Q: What does SCAN give for Mo₆N [P3̄1m]?
A: The theoretical band gap is 0.00 eV.